Within GGA-PBE, a niobium-on-tin substitution in monoclinic TiSnS4 (titanium tin sulfide) [P2/m] (1 in every 4 substituted) (remark: doubtful: it includes the strain energy of another functional's geometry) is found to have a substitution energy of -2.48 eV.

Within GGA-PBE, a boron-on-silicon substitution in tetragonal O2Si [I-4] (1 in every 12 substituted) is found to have a substitution energy of 4.09 eV.

Within r²SCAN, a lead-on-gallium substitution in trigonal AlGaNP [P3m1] (1 in every 9 substituted) (remark: doubtful: it includes the strain energy of another functional's geometry) is found to have a substitution energy of 4.06 eV.

Within vdW-DF-C09, an arsenic-on-selenium substitution in trigonal HfS5SeZr2 [P3m1] (1 in every 4 substituted) (remark: doubtful: it includes the strain energy of another functional's geometry) is found to have a substitution energy of 2.05 eV.

A gold-on-mercury substitution (site 1 of 3) in triclinic Cd3Hg3Se2Te4 [P1] (1 in every 6 substituted) was studied in r²SCAN, where its substitution energy equals 0.70 eV.

Sb substituting for Ge (site 1 of 2) in Ge3Si3N8 [C2] (1 in 6) was studied in GGA-PBEsol, where its substitution energy equals 3.39 eV.

Within GGA-PBE, O substituting for N in CrN [I4/mmm] (1 in 16) is found to have a substitution energy of -1.93 eV.

A bromine-on-sulfur substitution (site 4 of 4) in 6R-S2Ta (1 in every 16 substituted) was studied in r²SCAN (remark: doubtful: it includes the strain energy of another functional's geometry), where its substitution energy equals -0.18 eV.

Within r²SCAN, an aluminum-on-cadmium substitution in chalcopyrite As2CdSi [I-42d] (1 in every 8 substituted) is found to have a substitution energy of 0.54 eV.

Within optB86b-vdW, an arsenic-on-selenium substitution in hexagonal MoSSe [P-6m2] (1 in every 8 substituted) (remark: doubtful: it includes the strain energy of another functional's geometry) is found to have a substitution energy of 1.56 eV.

Co substituting for Si (site 1 of 3) in SnSiGe2 [Pm] (1 in 6) was studied in GGA-PBE, where its substitution energy equals 1.06 eV.

A bismuth-on-molybdenum substitution in hexagonal TiNb2MoN4 (titanium niobium molybdenum nitride) [P-6m2] (1 in every 4 substituted) was studied in PET-MAD-S 1.6 (machine-learned potential), where its substitution energy equals 5.84 eV.

Within PBE+D3(BJ), a bismuth-on-tin substitution in monoclinic TaSnSe4 (tantalum tin selenide) [P2/m] (1 in every 4 substituted) is found to have a substitution energy of 0.31 eV.

A germanium-on-nitrogen substitution in wurtzite InN [P63mc] (1 in every 18 substituted) was studied in SevenNet-l3i5 (machine-learned potential), where its substitution energy equals 2.30 eV.

Within PET-OMat-S+D3(BJ) (machine-learned potential), an arsenic-on-carbon substitution (site 3 of 3) in tetragonal ordered Sn0.2Si0.8C [I-4m2] (1 in every 25 substituted) is found to have a substitution energy of 1.99 eV.

An oxygen-on-nitrogen substitution (site 2 of 4) in monoclinic YSc7N8 (yttrium scandium nitride) [P2/m] (1 in every 16 substituted) was studied in GGA-PBEsol, where its substitution energy equals -3.20 eV.

An antimony-on-tellurium substitution in hexagonal MoSeTe [P-6m2] (1 in every 8 substituted) was studied in optB88-vdW (remark: doubtful: it includes the strain energy of another functional's geometry), where its substitution energy equals 1.15 eV.

An antimony-on-tin substitution in trigonal CGeSiSn [P3m1] (1 in every 9 substituted) was studied in PBE+D3 (remark: doubtful: it includes the strain energy of another functional's geometry), where its substitution energy equals 1.26 eV.

An indium-on-gallium substitution in monoclinic ordered Ga0.5Al0.5BN2 [Cm] (1 in every 4 substituted) was studied in PBE+D3(BJ) (remark: doubtful: it includes the strain energy of another functional's geometry), where its substitution energy equals 3.16 eV.

Al substituting for Co in fluorite-type CoSi2 [Fm-3m] (1 in 8) was studied in r²SCAN, where its substitution energy equals 2.52 eV.

A germanium-on-gallium substitution (4-fold site) in trigonal GaVC2 (gallium vanadium carbide) [P3m1] (1 in every 8 substituted) was studied in PET-MAD-S 1.6 (machine-learned potential), where its substitution energy equals -0.58 eV.

Within GGA-PBE, a bismuth-on-germanium substitution (next to 6 Li) in hexagonal Li2SrHfGe2 (lithium strontium hafnium germanide) [P-62m] (1 in every 12 substituted) is found to have a substitution energy of -0.22 eV.

Within GGA-PBE, a titanium-on-indium substitution in spinel CdIn2O4 (1 in every 8 substituted) is found to have a substitution energy of -3.41 eV.

Within GGA-PBEsol, a bismuth-on-selenium substitution in trigonal ordered W0.5Mo0.5Se0.5Te1.5 [P3m1] (1 in every 4 substituted) (remark: doubtful: it includes the strain energy of another functional's geometry) is found to have a substitution energy of 1.84 eV.